First-principles data

Sc$_{4}$Se$_{3}$Te$_{3}$ [P1, No. 1], neutral point defect V$_{Te}$ (site 1 of 2), 30-atom simulation cell
functional: GGA-PBEsol
mean outward shift of the defect site's first shell of neighbours: 0.033 Å
largest shift of a host atom: 1.212 Å

MgCd2O3 [P3m1], (11-20) surface, 5.1 Å film
functional: GGA-PBEsol
surface energy: 0.9 J/m²

HfS$_{3}$Sn [Pnma, No. 62], (010) facet, 3.7 Å thick film
functional: GGA-PBEsol
remark: doubtful: it includes the strain energy of another functional's geometry
surface energy: 0.5 J/m²

Bi$_{3}$Pd$_{2}$Pt [R-3c, No. 167]
functional: AM05
density of states within about 0.4 eV of the Fermi level: 0.505 states/eV per atom